First-principles data

We ran DFT-HSE06 on Al-adjacent fourfold vacancy in the HfO2 lattice at a Δμ(O) of −3 eV and found that its trap depth of the first electron is 1.69 eV, its first-electron relaxation energy is 1.42 eV and its U parameter of the defect centre is 0.226 eV.